Computed values

| formula | space group | system | method | remark | result |
|---|---|---|---|---|---|
| Ga2PSb | I-42d | - | r²SCAN | - | net spin moment 0.00 μB/atom |
| BiC | P2_1/c | - | r2SCAN+rVV10 | - | formation energy 0.03 eV/atom |
| YScZrO5 | P-1 | - | r²SCAN | - | calculated smallest direct gap 4.49 eV |
| Ba2CrN4Sc | P-1 | - | r²SCAN | - | formation energy -1.16 eV/atom |
| SnV2 | I4/mmm | - | r²SCAN | - | calculated band gap 0.00 eV |
| AsLaSe | Pnma | - | HSE | - | calculated band gap 0.00 eV |
| Cu5LaSi | P-1 | - | r²SCAN | - | net spin moment 0.00 μB/atom |
| Fe2NiO4 | Ima2 | - | r2SCAN+U | - | calculated smallest direct gap 1.81 eV |
| CMn3Ni | Pm-3m | - | r²SCAN | - | shear modulus μ 84 GPa; E 207 GPa |
| Ca2F6Ti | P-1 | - | r²SCAN | - | volume per atom 13.0 Å³ per atom |
| CoF6Sb | P-1 | - | r2SCAN+U+rVV10 | - | volume per atom 13.2 Å³ per atom |
| VMo | Fd-3m | - | r²SCAN | - | net spin moment 0.00 μB/atom |
| Fe2GaIrO6 | R3 | - | r2SCAN+U | - | volume per atom 10.2 Å³ per atom |
| C3Cr4Nb | R-3m | (0001)-oriented surface | r²SCAN | - | surface formation energy 1.76 J/m^2 |
| Na3InSnVO6 | C2 | - | r2SCAN+U | - | net spin moment 0.00 μB/atom |
| AsIrMn | F-43m | - | r²SCAN | - | volume per atom 16.6 Å³ per atom |
| AuO2Ru | R-3m | - | r²SCAN | - | largest local moment 0.71 μ_B; spontaneous magnetization 0.23 T; unsigned degree of spin polarisation at EF 100 %; energy gain of the FM state over the most stable alternative spin configuration 144 meV per magnetic atom |
| F7Ni2Y | I4_122 | - | r2SCAN+U | - | formation energy -2.94 eV/atom |
| FePd2Au | P4/mmm | - | r²SCAN | - | largest local moment 3.57 μ_B; spontaneous magnetization 0.00 T; unsigned degree of spin polarisation at EF 0.00 %; energy gain of the FM state over the most stable alternative spin configuration -74 meV per magnetic atom |
| MnO5SiV | Cc | - | HSE | - | volume per atom 11.6 Å³ per atom |
| Mo2P2Sb3 | Pmm2 | - | r2SCAN+rVV10 | - | crystallographic density Dx 6.90 g cm⁻³; decomposition energy (negative if stable) 112 meV/atom; cohesive energy (E_coh) 4.23 eV/atom; DOS(EF) 0.48 per eV per atom |
| B4Fe2Ti | Immm | - | r²SCAN | the magnetic order is undecided | largest local moment 2.25 μ_B; spontaneous magnetization 0.89 T; unsigned degree of spin polarisation at EF 9 %; energy gain of the FM state over the most stable alternative spin configuration 4 meV per magnetic atom |
| Ag3Pd11Si6 | Pmc2_1 | no spin | r²SCAN | - | crystallographic density Dx 9.42 g cm⁻³; cohesive energy (E_coh) 4.62 eV/atom; DOS(EF) 0.221 per eV per atom |
| ZrFe2Co6Al3 | Immm | (100) surface | r²SCAN | - | surface formation energy 2.30 J/m^2 |
| Cu2IrO5 | P1 | - | r²SCAN | - | formation energy -0.73 eV/atom |
| Ca3Cu5Ti3 | Pmmn | no spin | r²SCAN | - | formation energy -0.07 eV/atom |
| C2HfZr3 | P-3m1 | - | r²SCAN | - | relative increase in magnetic moments upon 1% volume expansion -1.99 % |
| B4BaO7 | Pmn2_1 | - | the RPA on formation and cohesion (on r2SCAN's orbitals) | - | RPA formation energy -2.86 eV/atom; RPA atomization energy per atom 6.31 eV/atom |
| MoSb | Pnma | - | r2SCAN+rVV10 | - | volume per atom 19.4 Å³ per atom |
| GaSi2V | P4/nmm | - | r²SCAN | - | formation energy -0.24 eV/atom |
| LiMn2Ga | Fm-3m | (331) surface | r²SCAN | - | E_vac − EF 3.73 eV |
| Ba3Nb4O15Ru | P4/mbm | - | r²SCAN | - | largest local moment 0.87 μ_B; spontaneous magnetization 0.00 T; energy gain of the FM state over the most stable alternative spin configuration -159 meV per magnetic atom |